CaRh3Sn2 in P6mm
functional: PET-OMat-S (machine-learned potential)
Hill-averaged shear modulus G$_{H}$: 54.15 GPa
Young's modulus (Voigt–Reuss–Hill average): 137.9 GPa
single-crystal elastic constant C11: 153.2 GPa
single-crystal elastic constant C12: 59.77 GPa
single-crystal elastic constant C13: 70.19 GPa
single-crystal elastic constant C33: 220.9 GPa

ordered Ga$_{0.5}$Al$_{0.5}$P in #166, (0001)-plane biaxial strain: +2%
functional: DFT (PBEsol)
strain energy E$_{s}$: 8.498 meV/atom
mean in-plane stress σ$_{∥}$ (positive = tensile): 3.332 GPa

TaTiFe$_{4}$ in #216
functional: r2SCAN meta-GGA
remark: doubtful
mean atomic volume: 13 A^3/atom

ZrNb3C3 in R3m
functional: N12
remark: doubtful: the average over energy may be far from the value at the Fermi level itself, and can even change the other way
average DOS within approximately ±0.2 eV of the Fermi level: 0.644 states/eV per atom